Simulation summary

Formula  Space group  System  Theory  Remark  Result
orthorhombic KRbCdSiS4  I222  -  MGGAC  -  electron effective mass m* 0.45 m0
YRh4Ga2Al  R-3m  -  GGA-PBEsol  -  ΔEf -0.84 eV atom⁻¹
monoclinic Cu2SnTe3  Cm  Pt substitutional on Sn, sublattice concentration 1/5  r²SCAN  -  DOS near EF (about ±0.4 eV) 0.306 states/eV per atom
tetragonal Ru2Al3  I4/mmm  Cd substitutional on Ru, sublattice concentration 1/10  r²SCAN  -  cell parameter a 3.093 Å; length of lattice vector c 14.48 Å; avg. dopant–NN distance (14 neighbors) 2.865 Å; change in average atomic volume 2.445 %
monoclinic Ta4W3Mo4  C2/m  (110)-oriented surface, 4.4 Å slab  r²SCAN+SOC  -  DOS near EF (about ±0.2 eV) 1.023 states/eV per atom
monoclinic ordered Sn0.1875Si0.8125  Pm  P substitutional on Si (site 4 of 13), sublattice concentration 1/26  r²SCAN  -  cell parameter a 6.893 Å; b lattice parameter 3.997 Å; length of lattice vector c 13.06 Å; avg. dopant–NN distance (4 neighbors) 2.402 Å; change in average atomic volume -0.393 %
trigonal ScCuSe2  P3m1  (11-20)-oriented surface, 15.5 Å slab  GGA-PBEsol  -  surface formation energy 0.59 J m⁻²
tetragonal BaLaTi2O5  P4/mmm  neutral La self-interstitial, supercell size: 36 atoms, reference: pure elements  r²SCAN  -  formation energy E_f 8.10 eV
tetragonal Pt8Sb  I4/mmm  -  GGA-PBEsol  -  average volume per atom 15.5 Å³/atom
rhombohedral Fe2CoNi  R3m  (11-20)-oriented surface, 4.9 Å slab  GGA-PBEsol  -  maximum atom-resolved spin moment 2.917 μ_B
SnBiSbTe4  -  neutral Te-on-Sb antisite in a sheet, 28-atom cell, from the pure elements  r²SCAN  -  formation energy E_f 1.11 eV
trigonal Hf3Zr2Se6Te4  P3m1  vanadium substitutional on Zr (site 1 of 2), sublattice concentration 1/6  PET-OMat-S (machine-learned potential)  doubtful: it includes the strain energy of another functional's geometry  ΔE_sub 2.08 eV
ScSeCl  Pmmn  sheet, 2 layers  HISS  -  calculated electronic band gap 2.80 eV
orthorhombic ordered Hg0.4Zn0.6Se  Imm2  (100)-oriented surface, 4.1 Å slab  HSE06  -  surface formation energy 0.19 J m⁻²
tetragonal YPtAg2  I4/mmm  (100)-oriented surface, 6.0 Å slab  HSE06  doubtful: it includes the strain energy of another functional's geometry  surface formation energy 1.43 J m⁻²
hexagonal LiBeAs  P63mc  -  rev-vdW-DF2  doubtful: it includes the strain energy of another functional's geometry  ΔEf -0.48 eV atom⁻¹